r2SCAN run on bismuth iodate sulfate (No. 14) finished: calculated least direct gap = 3.71 eV
HSE06 run on RbBiF₄ (No. 62) finished: calculated band gap = 6.24 eV
r2SCAN run on BaYbFe6Pt2Sb24 (R-3) (remark: with spin-orbit coupling) finished: energy above competing phases = 33 meV/atom
r2SCAN run on Li₄B₃C₅ (No. 25) finished: volume = 7.3 Å³/atom
r²SCAN+rVV10 run on Ra₃PbO (No. 194) finished: net magnetic moment = 0.00 μB/atom
r²SCAN+rVV10 run on AgGaHfS₄ (No. 74), (101)-oriented surface finished: ionization energy = 4.75 eV
r²SCAN+rVV10 run on Zr₂TiS₃Cl₃ (No. 2) finished: bulk modulus = 36 GPa
r2SCAN run on Cu6Zn6Ge (I4/mmm) finished: density = 8.42 g/cm³, energy above competing phases = 67 meV/atom, cohesive energy = 2.81 eV/atom, states at Fermi level = 0.24 per eV per atom
G0W0@r²SCAN run on CaV2O6 (Pmn21) finished: calculated least direct gap by G0W0 with spin-orbit coupling = 2.54 eV, calculated excess of the least direct gap over the band gap by G0W0 with spin-orbit coupling = 0.00 eV
r2SCAN run on ScZr₂N₃ (No. 71) finished: phonon-limited resistivity at 300 K along the best direction in r2SCAN = 11.63 μΩ cm
r²SCAN+U run on Hf₃V₄O₁₆ (No. 2) finished: shear modulus = 41 GPa, Young's modulus = 102 GPa
r2SCAN run on ZnPd₃Se₄ (No. 218) finished: bulk modulus = 100 GPa
r²SCAN+U run on cubic strontium manganite finished: shear modulus = 129 GPa, Young's modulus = 314 GPa
r2SCAN run on BiIn₂GaO₅ (No. 187) finished: net magnetic moment = 0.00 μB/atom
TASK run on Ga₂AlP₃ (No. 186) finished: calculated excess of the least direct gap over the band gap in TASK = 0.15 eV
Boltzmann equation in PET-MAD, on a structure that the potential relaxed and DFT didn't run on Cs₂MgSnTe₄ (No. 121), temperature: 300 finished: mean lattice thermal conductivity at 300 K by the Boltzmann equation in a learned potential = 0.82 W/(m K), lattice thermal conductivity in its best direction at 300 K by the Boltzmann equation in a learned potential = 1.34 W/(m K), lattice thermal conductivity in its worst direction at 300 K by the Boltzmann equation in a learned potential = 0.56 W/(m K), ratio of the best direction's lattice thermal conductivity to the worst's at 300 K by the Boltzmann equation in a learned potential = 2.41, mean lattice thermal conductivity with one isotope of each element at 300 K by the Boltzmann equation in a learned potential = 0.83 W/(m K), mean width of the phonons, as a share of their frequency, at 300 K by the Boltzmann equation in a learned potential = 2.56 %